Calculated properties

## BeSnSb2 in I-42d, element: Sn
r2SCAN+rVV10, calibrated results
¹¹⁹Sn isomer shift: 1.94 mm/s

## hexagonal Ni<sub>3</sub>Sn in P6<sub>3</sub>/mmc, element: Sn
r2SCAN, calibrated results
¹¹⁹Sn isomer shift: 1.30 mm/s

## NiAuSn2 in P-3m1
r2SCAN+rVV10, calibrated results
¹¹⁹Sn isomer shift: 1.89 mm/s